DFT results

Crystal; Space group; Case; Functional; Remark; Result
HfZrO4; Pc; interstitial O, net spin 0 μB at charge +2 and 1 μB at charge +1, in a metastable form at charge +2; DD-r2SCAN; one charge is never the lowest (negative U); "mass-weighted displacement ΔQ between the charge states (+2/+1) 5.45 amu^½ Å; largest displacement of an atom between the charge states (+2/+1) 0.67 Å"
indium phosphide (InP); -; interstitial phosphorus (P_i), charge +1, Cs symmetry, atom: the defect's P, with 2 P and 1 In as neighbours; r2SCAN; -; "on-site force constant (stiffest axis, with all other atoms held) 12.6 eV/Å²; on-site force constant (middle axis, with all other atoms held) 11.7 eV/Å²; on-site force constant (softest axis, with all other atoms held) 7.62 eV/Å²"
gallium nitride (GaN); -; iron-phosphorus pair (Fe_Ga–P_N), charge -1, spin 2, about Cs symmetry, nucleus: Ga with 4 N at 1.91 to 1.96 Å, 3.14 Å from the atom with the most spin, mean of 2 alike; r2SCAN on HSE06 geometries; "the isotropic part lacks core polarization; in a test radical the isotropic part was over 25% off the all-electron value"; "isotropic ⁶⁹Ga hyperfine coupling a 16.4 MHz; axial ⁶⁹Ga hyperfine coupling b (A∥ = a + 2b) 0.86 MHz"
amorphous Ta2O5; -; reaction Ta-O + HBr → Ta-Br + H-O of one molecule with one Ta-O bond, at one 1.81 Å bond picked as typical, with the attacked Ta bonded to 5 O, and the leaving O to 2 Ta at an angle of 141° to the bond; r2SCAN+rVV10; "this method missed its lab check on reaction energies; a learned potential made the glass; other bonds change too; the search is unsure in glasses with a metal; the molecule splits at another bond first; the attacked bond doesn't fully break; the search may have missed a lower form"; reaction energy (from the free gas and the empty glass, negative if favourable) 1.22 eV
alpha-Al2O3; R-3c; S on O's site, charge +4, S relaxed off the site, like an interstitial beside a vacancy; HSE06; -; "on-site force constant of S (softest direction) 23.0 eV/Å²; on-site force constant of S (intermediate direction) 35.5 eV/Å²; on-site force constant of S (stiffest direction) 36.7 eV/Å²"
wurtzite beryllium oxide; P6_3mc, No. 186; oxygen-site vacancy (V_O), net spin 1 μB at charge +1 and 0 μB at charge 0; DD-r2SCAN; such barriers missed their lab check, and real ones can be far lower; "classical capture barrier from the configuration-coordinate curves (hole capture at charge 0) 1.64 eV; Marcus capture barrier (hole capture at charge 0) 1.66 eV"
silicon (Si); Fd-3m, No. 227; O replacing Si at a full screw dislocation, Burgers vector 1/2⟨110⟩, line along ⟨110⟩, core structure: glide set, reconstructed with a double period, one defect per 15.4 Å of line; HSE06 on r2SCAN geometries; not checked against measurements; "most stable charge state (at the core, Fermi level at mid-gap) 0.00 e; most stable charge state (in the bulk, Fermi level at mid-gap) 0.00 e; transition level above the bulk valence band (0/-1, in the bulk) 0.81 eV"
substitutional silver on an tungsten site in a-W50Si20N30; -; mean over sites; r2SCAN; "not checked against measurements; a learned potential made the glass; some hops end in hardly any well; only 2 sites gave a value; sites were chosen for an easy hop of the host's atom"; barrier to hop into a neighbouring W vacancy 0.28 eV
amorphous InGaO_x (In/Ga = 3/1); -; O atom (bonded to 4 In at 2.12 to 2.29 Å), defect-free, quenched sample 7; r2SCAN; "such values missed their lab check; a learned potential made the glass"; "quadrupole coupling C_Q of ¹⁷O -1.76 MHz; field-gradient asymmetry η 0.55"
a-InGaZnO4 (6.9 OH/nm²); -; "band of the bend of OH bonded to Ga (mixed with the bend of OH bonded to two Zn; one mode per cell) at the reacting site before the step O-SiH3* + H2O → O-SiH2(OH)* + H2 (earlier: SiH3(NiPr2) binds at O-H and loses NiPr2 as HNiPr2), 1.2 nm² cell"; r2SCAN+rVV10; "not checked against measurements; one small patch, and a learned potential made the glass"; infrared intensity (per cell, field normal to the surface) 6.0 km/mol
amorphous In-Ga-Zn oxide (In:Ga:Zn = 2:1:2); -; "O atom (bonded to 1 In and 2 Zn; 3.03 Å from the defect) at an O vacancy holding two H (charge 0; as two H on metals; the missing O was bonded to 2 In and 1 Zn; nearest metals Zn at 2.0 Å, In at 2.1 Å, Zn at 2.9 Å, In at 3.1 Å and Zn at 3.4 Å)"; r2SCAN; "not checked against measurements; a learned potential made the glass; includes a lasting rearrangement of the glass; with the core hole its sign may differ"; "initial-state O 1s binding-energy shift (relative to its element's mean in the defect-free film) 0.49 eV; initial-state O 1s binding-energy shift (relative to the same atom without the defect) 0.25 eV"
N vacancy near the interface of a SiO2 layer on the polar faces of Al0.25Ga0.75N; -; 0.7 Å into the Al0.25Ga0.75N from interface 2, the N face, (000-1), of Al0.25Ga0.75N against SiO2, at a site bonded to 1 Al + 2 Ga + 1 Si; HSE06; "one site in one model; the defect moves or rebonds away from this site; this method missed its lab check"; effective correlation energy U (charge 0) 0.18 eV
amorphous Ga-Zn oxide (Ga:Zn = 5:1); -; "O atom (bonded to 3 Ga; 3.23 Å from the defect) at an O vacancy with one H 3.9 Å away (charge +1; as H on metal; the missing O was bonded to 3 Ga; the metals nearest to the vacant site are Ga at 1.8 Å, Ga at 2.1 Å, Ga at 2.4 Å, Ga at 2.9 Å and Ga at 3.2 Å)"; HSE06 on r2SCAN geometries; "such values missed their lab check; a learned potential made the glass"; quadrupole coupling C_Q of ¹⁷O 6.04 MHz
cubic Y2O3; Ia-3; Zr on Y's site next to a vacancy of Y, charge -1, spin 1/2, on the Y site with 6 O at a mean 2.28 Å and the Y site with 6 O at a mean 2.28 Å, about C1 symmetry, nucleus: Y with 6 O at 2.23 to 2.32 Å, 2.3 Å from the atom with the most spin; DD-PBE0 on HSE06 geometries; this charge is never the stable one; net spin on the atom (in its Voronoi cell) -0.006 electrons
monoclinic zirconia; P2_1/c, No. 14; lanthanum-nitrogen pair (La_Zr–N_O), in its lowest form at each charge; DD-r2SCAN; not checked against measurements; "lowest principal value of the elastic dipole (positive if it expands the crystal) (charge 0) 11.3 eV; middle principal value of the elastic dipole (positive if it expands the crystal) (charge 0) 18.8 eV; highest principal value of the elastic dipole (positive if it expands the crystal) (charge 0) 27.7 eV"
I-substituted ZnTe (F-43m, Te-site dopant fraction 6.25%, dopant concentration 1.1×10²¹ cm⁻³); -; periodic array of neutral dopants, at the undoped r2SCAN+rVV10 lattice, no spin-orbit coupling; TASK on r2SCAN geometries; the same calculation in HSE06 missed its lab check; calculated change in the band gap on doping (between the host-like band edges) 0.003 eV